Calculated properties

PBEsol+DMFT gives β-TiAl$_2$O$_5$ a largest screened d-shell local moment in the paramagnetic phase of 0.020 μ_B and a max. instantaneous d moment of 1.173 μ_B.
HSE predicts that monoclinic AgP$_3$O$_8$ [C2/m, no. 12] has a volume per atom of 12.7 Å³ per atom.
GGA-PBEsol predicts that a (001) slab of orthorhombic intermetallic La$_2$Au [Pnma, no. 62] (18.8 Å film) has a surface energy σ of 0.89 J/m^2.
HISS predicts that a (101) slab of tetragonal chromium boride Cr$_3$B$_2$ [P4/mbm, no. 127] (7.6 Å film) has a calculated energy band gap of 0.00 eV. As measured, bulk Cr3B2 (phase not stated) has a band gap of 0 eV (metallic, no gap).
GGA-PBEsol predicts that Ba2AgZn4Al3 [P-4m2] has a density of states within about 0.4 eV of the Fermi energy of 0.535 states/eV per atom.
r2SCAN+D3(BJ) gives a two-dimensional structure of triclinic ZnAs$_2$F$_{12}$ [P-1, no. 2] (1 layer) a cleaving energy of 0.20 J/m^2.
TASK gives cubic Rb$_3$AsS$_4$ [I-43m, no. 217] a hole effective mass (harmonic mean over directions) of 2.286 m_e.
r2SCAN+SOC gives orthorhombic niobium vanadium molybdenum silicide NbVMoSi [Ama2, no. 40] a formation enthalpy of -0.45 eV atom⁻¹.
r²SCAN gives monoclinic ZnMg$_3$Hg$_2$SSe$_5$ [Cm, no. 8] a calculated energy band gap of 1.35 eV.
GGA-PBEsol gives monoclinic Sn$_3$CuZn$_3$SiP$_8$ [C2, no. 5] a volume per atom of 21.0 Å³ per atom.
vdW-DF3-opt2 gives CaCuSn [P-62m] a density of states within about 0.2 eV of the Fermi energy of 0.444 states/eV per atom.
WC gives substitutional B on the Zn site in Zn3Ga2Se6 [R3] (site fraction 1/9) (remark: doubtful: it includes the strain energy of another functional's geometry) a substitution energy of 2.53 eV.
r²SCAN gives Mg2GeSiO6 [P21/c] a formation enthalpy of -2.55 eV atom⁻¹.
HSE predicts that a (100) slab of monoclinic intermetallic Ru$_2$Ir$_3$Co$_2$ [C2/m, no. 12] (4.3 Å film) (remark: doubtful: the run may have ended in a false, metastable or unconverged electronic or spin state) has a density of states within about 0.2 eV of the Fermi energy of 0.463 states/eV per atom, a spin polarization near the Fermi level of -6.05 % and a highest spin moment of any atom of 2.501 μ_B.
rVV10 gives a sheet of CrPd2O6 [C2/m] (1 layer) a highest spin moment of any atom of 1.776 μ_B.
r²SCAN gives a (100) slab of tetragonal tantalum ruthenium rhodium germanide TaRuRhGe [I-4m2, no. 119] (6.0 Å film) a density of states within about 0.2 eV of the Fermi energy of 0.780 states/eV per atom.
r²SCAN predicts that orthorhombic Al$_4$GaPAs$_4$ [Imm2, no. 44] has a hole effective mass (harmonic mean over directions) of 0.262 m_e.
GGA-PBEsol gives Cl substituting for S in UPS [P4/nmm] (1 in 8) a density of states within about 0.4 eV of the Fermi energy of 1.622 states/eV per atom, a spin polarization near the Fermi level of 61.15 %, a net magnetic moment of the simulation cell (spin only) of 16.34 μ_B and a highest spin moment of any atom of 1.715 μ_B.
r²SCAN gives a neutral H interstitial in Ca5Ge3H [I4/mcm] (36-atom cell, from the pure elements) a ΔE$_f$ of -0.25 eV.
DFT-LDA predicts that a (001) slab of monoclinic sodium titanium oxide Na$_2$TiO$_3$ [C2/c, no. 15] (10.0 Å film) has a calculated E$_g$ (direct) of 3.333 eV.
PET-OMAD-S (machine-learned potential) predicts that a neutral Sn-site vacancy ($\mathrm{V_{Sn}}$) in hexagonal intermetallic YRh$_2$Sn [P6$_3$/mmc, no. 194] (32-atom cell, from the pure elements) has a ΔE$_f$ of 3.68 eV.
HSE gives the (101) surface of W5Mo [P4/mmm] (12.0 Å film) a calculated energy band gap of 0.00 eV.
PBEsol+DMFT gives the (110) surface of Ti2MoMn3 [P4/mmm] (4.2 Å film) a largest screened d-shell local moment in the paramagnetic phase of 1.474 μ_B, a max. instantaneous d moment of 2.430 μ_B and a quasiparticle mass renormalisation of 2.036.
GGA-PBEsol gives the (100) surface of Ag2Cu3 [P4/mmm] (9.7 Å film) a work function Φ of 4.40 eV.
SCAN+rVV10 predicts that a (110) slab of orthorhombic indium gallium antimonide InGaSb$_2$ [Pmc2$_1$, no. 26] (15.4 Å film) has an ionisation energy of 4.58 eV.
HLE16 gives a (11-20) slab of trigonal GaB$_2$P$_2$Sb [P3m1, no. 156] (3.6 Å film) an electron affinity χ of 4.76 eV.
r²SCAN gives a substitutional Si impurity at the P site ($\mathrm{Si_{P}}$) in trigonal Pb$_3$Mg$_3$P$_2$TeO$_{14}$ [P321, no. 150] (1 in 4) a substitution energy of 1.61 eV.
DFT-LDA predicts that a substitutional Ti impurity at the W site ($\mathrm{Ti_{W}}$) in tetragonal WO$_3$ [P4/ncc, no. 130] (1 in 8) (remark: doubtful: it includes the strain energy of another functional's geometry) has a substitution energy of 1.46 eV.
r2SCAN+D3(BJ) predicts that a two-dimensional structure of orthorhombic Ga$_2$SeS [Pmn2$_1$, no. 31] (1 layer) has an electron affinity χ of 3.62 eV.
SCAN+rVV10 gives La substituting for Ba in BaSc2ZrO6 [Pmn21] (1 in 4) a net magnetic moment of the simulation cell (spin only) of 1 μ_B and a highest spin moment of any atom of 0.149 μ_B.
GGA-PBEsol gives a substitutional Ni impurity at the Fe site ($\mathrm{Ni_{Fe}}$) in tetragonal manganese iron zinc nitride MnFe$_2$ZnN [P4/mmm, no. 123] (1 in 12) a density of states within about 0.4 eV of the Fermi energy of 0.845 states/eV per atom, a spin polarization near the Fermi level of -16.08 %, a net magnetic moment of the simulation cell (spin only) of 22.52 μ_B and a highest spin moment of any atom of 1.435 μ_B.
optB88-vdW predicts that a substitutional In impurity at the Pb site ($\mathrm{In_{Pb}}$) (9-fold site) in orthorhombic strontium lead fluoride Sr$_5$Pb$_3$F [Fmmm, no. 69] (1 in 12) (remark: doubtful: it includes the strain energy of another functional's geometry) has a substitution energy of 0.43 eV.